Calculated properties

Q: What does r2SCAN give for Ga3PSb2 (space group Imm2, No. 44)?
A: The mean atomic volume is 25.7 Å^3/atom.

Task: estimate the PBEsol result for INaO6Sr2 (space group R-3, No. 148).
Answer: ΔE_f -1.95 eV atom⁻¹

Task: estimate the SevenNet-0 (machine-learned potential) result for Ag2CdSSe3Si (space group Cm, No. 8).
Answer: lowest optical phonon frequency at Γ (imaginary shown as negative) 31.30 1/cm

Q: What does PBEsol give for As3Ga2In2N (space group P3m1, No. 156) (remark: doubtful: the cell is unstable against strain in DFT)?
A: The C11 is 38.23 GPa, the C12 is 103.3 GPa, the C13 is 44.06 GPa, the C33 is 143.8 GPa and the C44 is 25.98 GPa.

Task: estimate the PBEsol result for CGaLi (space group F-43m, No. 216).
Answer: lowest optical phonon frequency at Γ (imaginary shown as negative) 437.7 1/cm, ⟨ε_∞⟩ 8.722, zero-frequency electronic refractive index (directional average) 2.953 and extraordinary minus ordinary refractive index 0.000

Task: estimate the r2SCAN+SOC result for AgCuIn4 (space group P4/mmm).
Answer: DOS within ~0.4 eV of E_F 0.336 states/eV per atom

Q: What does r2SCAN+rVV10 give for InPbTe (space group C2/m, No. 12)?
A: The calculated VBM–CBM gap is 0.00 eV.

Q: What does PBEsol give for Br6GeScTl (space group P312, No. 149) (remark: without LO-TO splitting)?
A: The top zone-centre optical mode is 242 1/cm.